With SevenNet-l3i5 (machine-learned potential), we obtain for rhombohedral Sb (R-3m) (-2.25% uniaxial strain along [1-100]) an elastic strain energy of 1.956 meV/atom and a uniaxial stress (tension positive) of -0.839 GPa.
With PBEsol, we obtain for GeSi2O6 (C2, no. 5) (-2.4% biaxial strain in the (001) plane) an elastic strain energy of 3.848 meV/atom and an average in-plane stress (tensile positive) of -2.018 GPa.
With EAM (force field), we obtain for Au3Cu4 (Imm2, no. 44) (+2% biaxial strain in the (001) plane) (remark: doubtful: it relaxed to a cell whose proportions differ from the given one's by over 8%) an elastic strain energy of 6.791 meV/atom and an average in-plane stress (tensile positive) of 4.081 GPa.
Calculations on chalcopyrite ZnSiAs2 (-3% biaxial strain in the (100) plane) with PET-MAD-S 1.6 (machine-learned potential) yield an elastic strain energy of 14.74 meV/atom and an average in-plane stress (tensile positive) of -3.798 GPa.